First-principles data

Formula & Symmetry & Method & Result \\
\hline
Pd₂CoFe & P4/mmm & r2SCAN & elastic stiffness constant C11 214 GPa; elastic stiffness constant C12 175 GPa; elastic stiffness constant C13 143 GPa; elastic stiffness constant C33 278 GPa; elastic stiffness constant C44 103 GPa; elastic stiffness constant C66 138 GPa \\
Ni₃Ta₂Se₈ & Pbam & r2SCAN & elastic stiffness constant C11 38.4 GPa; elastic stiffness constant C12 12.3 GPa; elastic stiffness constant C13 10.6 GPa; elastic stiffness constant C22 63.1 GPa; elastic stiffness constant C23 14.7 GPa; elastic stiffness constant C33 154 GPa \\
C₂₀H₁₇F₅N₂O₂ & P1 & r²SCAN+rVV10 & elastic stiffness constant C11 23.1 GPa; elastic stiffness constant C12 4.8 GPa; elastic stiffness constant C13 10.3 GPa; elastic stiffness constant C22 15.3 GPa; elastic stiffness constant C23 10.1 GPa; elastic stiffness constant C33 20.6 GPa \\
Pd8Pt2Sn & C2/m & r2SCAN & elastic stiffness constant C11 281 GPa; elastic stiffness constant C12 171 GPa; elastic stiffness constant C13 128 GPa; elastic stiffness constant C22 232 GPa; elastic stiffness constant C23 182 GPa; elastic stiffness constant C33 277 GPa \\
Au₄Ag & C2/m & r2SCAN & elastic stiffness constant C44 29.2 GPa; elastic stiffness constant C55 25.2 GPa; elastic stiffness constant C66 16.3 GPa; elastic stiffness constant C15 0.0 GPa; elastic stiffness constant C25 8.1 GPa; elastic stiffness constant C35 -10.4 GPa \\
ThMgN₂ & Pnma & r2SCAN & elastic stiffness constant C44 58.6 GPa; elastic stiffness constant C55 63.4 GPa; elastic stiffness constant C66 72.8 GPa \\
CoRhGaAl & F-43m & r2SCAN & elastic stiffness constant C11 263 GPa; elastic stiffness constant C12 150 GPa; elastic stiffness constant C44 116 GPa \\
chalcopyrite SnZnAs₂ & I-42d & r²SCAN+rVV10 & elastic stiffness constant C11 95.4 GPa; elastic stiffness constant C12 49.5 GPa; elastic stiffness constant C13 49.0 GPa; elastic stiffness constant C33 97.6 GPa; elastic stiffness constant C44 47.1 GPa; elastic stiffness constant C66 47.2 GPa \\